crystal  space group  system  method  mean lattice thermal conductivity at 300 K by the Boltzmann equation in r2SCAN [W/(m K)]  lattice thermal conductivity in its worst direction at 300 K by the Boltzmann equation in r2SCAN [W/(m K)]  ratio of the best direction's lattice thermal conductivity to the worst's at 300 K by the Boltzmann equation in r2SCAN  mean width of the phonons, as a share of their frequency, at 300 K by the Boltzmann equation in r2SCAN [%]  share of the lattice thermal conductivity that is tunnelling between modes at 300 K by the Boltzmann equation in r2SCAN [%]
orthorhombic Rb3AuGe4  Pmmn, #59  temperature: 300  Boltzmann equation in r2SCAN  0.54  0.36  2.20  6.30  17.00